Compound & Space group & Case & Theory & Remark & Electron band mass [m₀] \\
\hline
C4H3F2N & Pbca & at 1 GPa & LDA & - & 0.58 \\
C26H26Br2N2Te3 & P-1 & - & rVV10 & doubtful: the result may have an error that comes from the set-up or the analysis & 1.68 \\
Ge₃AsO₄F₃ & R3, #146 & at 4 GPa & r2SCAN & - & 0.87 \\
LuSc3O6 & R-3 & - & r2SCAN & - & 1.36 \\
LiNCO & R3m & - & vdW-DF-cx & - & 0.65 \\
ZnYPSe & R3̄m, #166 & - & r²SCAN+D3(BJ) & doubtful & 0.37 \\
Li₄Rb₃KTe₄ & I4mm, #107 & - & HSE06 & - & 0.25 \\
In2GaSe2S & P3m1 & at 0.5 GPa & rev-vdW-DF2 & - & 0.07 \\
AgCs₃Ge₄ & Pmmn, #59 & - & LDA & - & 0.81 \\
HfSSe & C2/m & at 1.5 GPa & r²SCAN+D3(BJ) & - & 0.54 \\
Tl₂SeCl₄Br₂ & I4/mmm, #139 & - & r2SCAN & - & 0.50 \\
GaCd₂CuS₄ & I4̄2m, #121 & - & GLLB-SC & - & 0.17 \\
MnCs₃O₄ & I4̄2m, #121 & - & PBEsol+U & doubtful & 2.26 \\
Al₂CuAgS₄ & I4̄2m, #121 & +1% biaxial strain in the (001) plane & SCAN & - & 0.24 \\
ZnHgMgTe₃ & Imm2, #44 & +3.6% shear strain between [010] and [001] & MS-B86bl & - & 0.08 \\
SrC2 & C2/m & - & PBEsol & - & 0.53 \\